When CsFeO2 (I-42d) (gap: own, wavelength: 589, thickness: 500) is calculated with r2SCAN+U with independent particles and r2SCAN+U's gap, the IPA optical dielectric constant is 3.98.